Simulation summary

crystal; symmetry; theory; result
Ba5Al5Ge; P-6m2; DFT-r2SCAN; "per-atom electron population of the occupied Ba(5p) states 6.0; normalized first moment of the occupied Ba 5p projected density of states about EF -14.02 eV; per-atom electron population of the occupied Al(3p) states 2.6; normalized first moment of the occupied Al 3p projected density of states about EF -2.16 eV; per-atom electron population of the occupied Ge(4s) states 1.8; normalized first moment of the occupied Ge 4s projected density of states about EF -6.98 eV"
SrMn3O(PO4)3; P2_1/m; r2SCAN+U; "first-neighbor distance r(P–O) 1.51 Å; first-neighbor distance r(Mn–O) 1.89 Å; first-neighbor distance r(Sr–O) 2.49 Å"
LaScZn4; P6/mmm; DFT-r2SCAN; "λ_dip (reflectance) 570 nm; R_min at the reflectivity dip 49 %"
BaNiNpSe3; Cmcm; r2SCAN+rVV10; calculated band gap 0.00 eV